Computed values

r²SCAN run on Y2Zn17 in R-3m, (12-32) surface finished: surface energy = 1.28 J m⁻²
r²SCAN run on TaGdO₃ in Amm2, (1 1 1) face (remark: may be polar) finished: surface energy = 1.60 J m⁻²
r²SCAN run on Pt₂Hf in Fm-3m, (3 1 1) face (remark: perhaps lowered by a distortion) finished: surface energy = 1.04 J m⁻²
r²SCAN run on ZnCdGe₂AsP₃ in P1, (0 2 -1) face (remark: may be polar) finished: surface energy = 0.86 J m⁻²
r²SCAN+rVV10 run on VReS4 in Pmma, (100) surface finished: surface energy = 0.19 J m⁻²
r²SCAN run on Nb₄O₃N in Pm-3m, (2 1 1) face finished: surface energy = 0.05 J m⁻²
GGA-PBEsol run on C40 VSi₂ in P6₄22, (21-31) face finished: surface energy = 2.43 J m⁻²
r²SCAN run on Rb₂AsTe₂ in C2/m, (1 3 0) face finished: surface energy = 0.12 J m⁻²
r²SCAN+rVV10 run on Hf₂Ge₃ in Pmmn, (1 1 1) face finished: surface energy = 1.47 J m⁻²
r²SCAN run on V₂NbSi in P4₂/mmc, (1 1 2) face finished: surface energy = 2.16 J m⁻²
GGA-PBEsol run on V3B8 in C2/m, (100) surface finished: surface energy = 3.11 J m⁻²
r²SCAN run on Cd₄OS₃ in Pmn2₁, (0 1 0) face finished: surface energy = 0.48 J m⁻²
r²SCAN run on Ga₃GeAs₃ in R3, (41-50) face finished: surface energy = 0.75 J m⁻²
r²SCAN run on Li₂ZnAl₂C₅N₁₀ in C222, (5 0 1) face finished: surface energy = 0.90 J m⁻²
r²SCAN run on Al₅Fe₁₀Ta₄Tb in I4/mmm, (0 0 1) face finished: surface energy = 1.35 J m⁻²
r²SCAN+rVV10 run on Hf₃NdS₆ in Cmcm, (0 0 1) face finished: surface energy = 0.71 J m⁻²
r²SCAN+rVV10 run on TeSe₅ in P1, (-1 1 1) face finished: surface energy = 0.23 J m⁻²
r²SCAN run on tetragonal PtS, (1 0 1) face finished: surface energy = 0.93 J m⁻²
r²SCAN+U+rVV10 run on K5MnZrNbO5F6 in P-421m, (210) surface finished: surface energy = 0.82 J m⁻²
r²SCAN+rVV10 run on InAl5Sb6 in Cm, (113) surface finished: surface energy = 0.67 J m⁻²
r²SCAN+rVV10 run on Cs3AsTe4 in Pnma, (011) surface finished: surface energy = 0.24 J m⁻²
r²SCAN+rVV10 run on NOPF₆ in P1, (1 0 -1) face finished: surface energy = 0.18 J m⁻²
r²SCAN run on HgHf2Zr3Ta2O16 in P1, (110) surface finished: surface energy = 1.22 J m⁻²
r²SCAN run on Hf₈C₄N₃ in C2/m, (2 0 -1) face finished: surface energy = 1.89 J m⁻²